Computed values

| Compound | Symmetry | Functional | Result |
|---|---|---|---|
| Sr-Ag-In compound SrAg3In3 | Pmmn, No. 59 | r2SCAN | distance between the nearest silver and indium atoms 2.78 angstrom; distance between the nearest strontium and silver atoms 3.43 angstrom |
| Mo-Pd-Pt compound MoPdPt | Pmmm, No. 47 | r2SCAN | smallest palladium–palladium separation d_min 2.69 angstrom; smallest platinum–platinum separation d_min 2.74 angstrom; smallest molybdenum–molybdenum separation d_min 2.75 angstrom |